First-principles data

4H-SiC (P63mc), Cl on C's site next to a vacancy of Si, on the hexagonal site of C and the quasi-cubic site of Si, net spin 1 μB at charge 0 and 0 μB at charge -1
functional: HSE06 hybrid DFT
mass-weighted lattice relaxation ΔQ between the 0 and -1 charge states: 0.80 amu^½ Å
ΔR$_{max}$ between charge states 0 and -1: 0.07 angstrom

Ge(110), with one H on each top Ge atom, etch step F2(g) → 2 F (together on the site's own Ge), with the surface's Ge-Ge (the named bond) and Ge-F parted, and Ge-F formed (the first reaction of F2 near the Ge-Ge back bond of (*Ge)(*GeH)2GeF), 1.36 nm² cell
functional: HSE06-D3(BJ)//r²SCAN+rVV10
remark: not checked against measurements; its electronic state is in doubt
pre-reaction adsorption energy (negative = favorable): -0.01 eV

O diffusion along the Σ3 (111)[1-10] symmetric tilt grain boundary in bcc Mo
functional: RPBE
remark: the same calculation in r2SCAN missed its lab check
E$_{m}$(O_i) along [1-10]: 1.45 eV
E$_{m}$(O_i) along [11-2]: 1.45 eV

(100)-oriented Si$_{0.5}$Ge$_{0.5}$ with a bare surface (tilted dimers, p(2×2) superstructure), Hf atom (in C9H17HfN2; bonded to 2 N and 5 C, and to Ge of the surface) of reacted HfCp(NMe2)3 (split into C9H17HfN2 (on Ge) and C2H6N (on Si)), at a coverage of 0.82/nm²
functional: r²SCAN+rVV10
remark: one random arrangement of the alloy; other products may be lower
shortest Hf-N bond distance: 2.00 angstrom
maximum Hf–N bond length: 2.03 angstrom
shortest Hf-C bond distance: 2.48 angstrom
maximum Hf–C bond length: 2.53 angstrom
Hf–Ge bond length to the surface: 2.78 angstrom
height above the topmost non-hydrogen atom of the adsorbate-free surface: 2.3 angstrom